Computed values

1. TiSi2 (space group Fddd, No. 70), randomly placed Ti vacancies, concentration 36% on the titanium sublattice, 11.9 per 100 sites overall: PBEsol typical nearest-neighbor distance d(Ti–Ti) 3.07 Å, typical distance d(Ti–Si) to the closest Si atom 2.51 Å, typical nearest-neighbor distance d(Si–Si) 2.47 Å